DFT results

According to DD-PBE0 on HSE06 geometries, a S(O) center in alpha-quartz germanium(IV) oxide [P3121] (charge state +1, total spin 1/2, approximate point group C1) (remark: a lower, rearranged state exists) has a combined contribution of all germanium atoms to the net spin magnetisation of -0.01 electrons, a combined contribution of all oxygen atoms to the net spin magnetisation of 0.15 electrons and a combined contribution of all sulfur atoms to the net spin magnetisation of 0.86 electrons.